When Ba8PtAu4 [R-3m] is calculated with r²SCAN, the plasma frequency is 1.73 eV, the rms Fermi velocity is 3.11 ×10⁵ m/s, the resistivity times mean free path is 55.4 ×10⁻¹⁶ Ω m², the lowest plasma frequency is 1.61 eV, the highest plasma frequency is 1.97 eV and the resistivity times mean free path along best axis is 47.3 ×10⁻¹⁶ Ω m².
We ran r²SCAN on Ni3Au2Al2 [R-3m] and found that its plasma frequency is 5.57 eV, its rms Fermi velocity is 5.78 ×10⁵ m/s, its resistivity times mean free path is 9.39 ×10⁻¹⁶ Ω m², its lowest plasma frequency is 5.47 eV, its highest plasma frequency is 5.62 eV and its resistivity times mean free path along best axis is 9.17 ×10⁻¹⁶ Ω m².
We ran r²SCAN on Zr3Ni2RhGa3 [P-62m] and found that its plasma frequency is 2.74 eV, its rms Fermi velocity is 3.19 ×10⁵ m/s, its resistivity times mean free path is 23.2 ×10⁻¹⁶ Ω m², its lowest plasma frequency is 1.15 eV, its highest plasma frequency is 4.45 eV and its resistivity times mean free path along best axis is 9.22 ×10⁻¹⁶ Ω m².
When Ni2MnGe [P4/mmm] is calculated with r²SCAN, the plasma frequency is 3.66 eV, the rms Fermi velocity is 3.77 ×10⁵ m/s, the resistivity times mean free path is 15.5 ×10⁻¹⁶ Ω m², the lowest plasma frequency is 2.62 eV, the highest plasma frequency is 5.13 eV and the resistivity times mean free path along best axis is 8.53 ×10⁻¹⁶ Ω m².
When Y12Co6In [Im-3] is calculated with r²SCAN, the plasma frequency is 1.23 eV, the rms Fermi velocity is 1.41 ×10⁵ m/s, the resistivity times mean free path is 50.3 ×10⁻¹⁶ Ω m² and the spin polarisation of current is -29 %.
When ZrTi2Ru3 [P4/mmm] is calculated with r²SCAN, the plasma frequency is 4.51 eV, the rms Fermi velocity is 7.11 ×10⁵ m/s, the resistivity times mean free path is 17.5 ×10⁻¹⁶ Ω m², the lowest plasma frequency is 4.40 eV, the highest plasma frequency is 4.56 eV and the resistivity times mean free path along best axis is 17.5 ×10⁻¹⁶ Ω m².
We ran r²SCAN on CoPt3 [Pmm2] and found that its plasma frequency is 5.71 eV, its rms Fermi velocity is 4.10 ×10⁵ m/s, its resistivity times mean free path is 7.41 ×10⁻¹⁶ Ω m², its lowest plasma frequency is 4.87 eV, its highest plasma frequency is 6.79 eV and its resistivity times mean free path along best axis is 5.41 ×10⁻¹⁶ Ω m².
We ran r²SCAN on La3Rh2Ga9 [Immm] and found that its plasma frequency is 2.67 eV, its rms Fermi velocity is 3.90 ×10⁵ m/s, its resistivity times mean free path is 30.3 ×10⁻¹⁶ Ω m², its lowest plasma frequency is 2.54 eV, its highest plasma frequency is 2.90 eV and its resistivity times mean free path along best axis is 26.7 ×10⁻¹⁶ Ω m².
We ran r²SCAN on ScCu5Sn2 [P4/mmm] and found that its plasma frequency is 4.81 eV, its rms Fermi velocity is 6.40 ×10⁵ m/s, its resistivity times mean free path is 14.5 ×10⁻¹⁶ Ω m², its lowest plasma frequency is 4.47 eV, its highest plasma frequency is 4.98 eV and its resistivity times mean free path along best axis is 14.5 ×10⁻¹⁶ Ω m².
When CaLa2Bi9 [P4/mmm] is calculated with r2SCAN+rVV10, the plasma frequency is 5.25 eV, the rms Fermi velocity is 7.84 ×10⁵ m/s, the resistivity times mean free path is 15.2 ×10⁻¹⁶ Ω m², the lowest plasma frequency is 4.49 eV, the highest plasma frequency is 5.59 eV and the resistivity times mean free path along best axis is 13.8 ×10⁻¹⁶ Ω m².
We ran r²SCAN on ordered ScIn0.5Ga0.5 [P4/mmm] and found that its plasma frequency is 3.79 eV, its rms Fermi velocity is 4.27 ×10⁵ m/s, its resistivity times mean free path is 16.2 ×10⁻¹⁶ Ω m², its lowest plasma frequency is 3.60 eV, its highest plasma frequency is 3.88 eV and its resistivity times mean free path along best axis is 15.0 ×10⁻¹⁶ Ω m².
When ordered YTe0.75S0.25 [Cmmm] is calculated with r2SCAN+rVV10, the plasma frequency is 2.45 eV, the rms Fermi velocity is 4.14 ×10⁵ m/s, the resistivity times mean free path is 36.9 ×10⁻¹⁶ Ω m², the lowest plasma frequency is 1.73 eV, the highest plasma frequency is 3.28 eV and the resistivity times mean free path along best axis is 22.8 ×10⁻¹⁶ Ω m².
We ran r²SCAN on Ti3Pd4P4 [Pm] and found that its plasma frequency is 1.09 eV, its rms Fermi velocity is 1.89 ×10⁵ m/s, its resistivity times mean free path is 87.4 ×10⁻¹⁶ Ω m², its lowest plasma frequency is 0.90 eV, its highest plasma frequency is 1.35 eV and its resistivity times mean free path along best axis is 63.9 ×10⁻¹⁶ Ω m².
When TaNb6Ni6 [R-3m] is calculated with r²SCAN, the plasma frequency is 2.85 eV, the rms Fermi velocity is 2.25 ×10⁵ m/s, the resistivity times mean free path is 15.0 ×10⁻¹⁶ Ω m², the lowest plasma frequency is 2.64 eV, the highest plasma frequency is 3.23 eV and the resistivity times mean free path along best axis is 12.2 ×10⁻¹⁶ Ω m².
We ran r²SCAN on Ti3Pd2Al [Cmmm] and found that its plasma frequency is 4.49 eV, its rms Fermi velocity is 4.03 ×10⁵ m/s, its resistivity times mean free path is 10.2 ×10⁻¹⁶ Ω m², its lowest plasma frequency is 3.85 eV, its highest plasma frequency is 5.04 eV and its resistivity times mean free path along best axis is 7.74 ×10⁻¹⁶ Ω m².
We ran r²SCAN on Sc4NiPt2Zn [R-3m] and found that its plasma frequency is 4.87 eV, its rms Fermi velocity is 4.87 ×10⁵ m/s, its resistivity times mean free path is 10.7 ×10⁻¹⁶ Ω m², its lowest plasma frequency is 4.69 eV, its highest plasma frequency is 4.96 eV and its resistivity times mean free path along best axis is 10.4 ×10⁻¹⁶ Ω m².
When Ba4AlSn3 [Pmm2] is calculated with r²SCAN, the plasma frequency is 1.68 eV, the rms Fermi velocity is 3.26 ×10⁵ m/s, the resistivity times mean free path is 69.6 ×10⁻¹⁶ Ω m², the lowest plasma frequency is 0.38 eV, the highest plasma frequency is 2.12 eV and the resistivity times mean free path along best axis is 44.9 ×10⁻¹⁶ Ω m².
When NaEu3Ti4O12 [Pm] is calculated with r²SCAN, the plasma frequency is 0.39 eV, the rms Fermi velocity is 0.26 ×10⁵ m/s, the resistivity times mean free path is 93.5 ×10⁻¹⁶ Ω m², the lowest plasma frequency is 0.20 eV, the highest plasma frequency is 0.55 eV and the resistivity times mean free path along best axis is 47.8 ×10⁻¹⁶ Ω m².
We ran r²SCAN on Ca5Rh19P12 [P-62m] and found that its plasma frequency is 1.46 eV, its rms Fermi velocity is 1.33 ×10⁵ m/s, its resistivity times mean free path is 36.8 ×10⁻¹⁶ Ω m², its lowest plasma frequency is 0.98 eV, its highest plasma frequency is 2.11 eV and its resistivity times mean free path along best axis is 18.4 ×10⁻¹⁶ Ω m².
When ordered YMg0.2Zn0.8 [P4/mmm] is calculated with r²SCAN, the plasma frequency is 3.09 eV, the rms Fermi velocity is 2.93 ×10⁵ m/s, the resistivity times mean free path is 17.7 ×10⁻¹⁶ Ω m², the lowest plasma frequency is 2.75 eV, the highest plasma frequency is 3.24 eV and the resistivity times mean free path along best axis is 16.0 ×10⁻¹⁶ Ω m².
When ordered Hf0.5Zr0.5Fe [Fm-3m] is calculated with r²SCAN, the plasma frequency is 4.01 eV, the rms Fermi velocity is 5.27 ×10⁵ m/s and the resistivity times mean free path is 16.9 ×10⁻¹⁶ Ω m².
When LaPtSb [P6_3mc] is calculated with r2SCAN+rVV10, the plasma frequency is 1.77 eV, the rms Fermi velocity is 3.86 ×10⁵ m/s, the resistivity times mean free path is 68.4 ×10⁻¹⁶ Ω m², the lowest plasma frequency is 1.13 eV, the highest plasma frequency is 2.02 eV and the resistivity times mean free path along best axis is 55.3 ×10⁻¹⁶ Ω m².
We ran r²SCAN on Zr2As [P-62m] and found that its plasma frequency is 2.34 eV, its rms Fermi velocity is 2.46 ×10⁵ m/s, its resistivity times mean free path is 25.6 ×10⁻¹⁶ Ω m², its lowest plasma frequency is 2.03 eV, its highest plasma frequency is 2.47 eV and its resistivity times mean free path along best axis is 23.4 ×10⁻¹⁶ Ω m².
When MgPd3In2 [P-3m1] is calculated with r²SCAN, the plasma frequency is 7.45 eV, the rms Fermi velocity is 10.5 ×10⁵ m/s, the resistivity times mean free path is 9.44 ×10⁻¹⁶ Ω m², the lowest plasma frequency is 7.40 eV, the highest plasma frequency is 7.55 eV and the resistivity times mean free path along best axis is 9.39 ×10⁻¹⁶ Ω m².